First-principles data

Within r²SCAN+rVV10, Ti-doped monoclinic Hf0.5Zr0.5O2 (P21/c) with 6.25% of cation sites substituted (-2% biaxial strain relative to the polar phase's (111) plane, lowest-energy orientation for this phase, one Hf15Zr15Ti2O64 SQS cell) (remark: the monoclinic phase is strongly distorted) is found to have a CN_eff(Ti) of 5.2, a mean bond length around Ti of 1.952 angstrom, a CN_eff(Hf) of 6.4, a mean bond length around Hf of 2.110 angstrom, a CN_eff(Zr) of 6.3 and a mean bond length around Zr of 2.117 angstrom.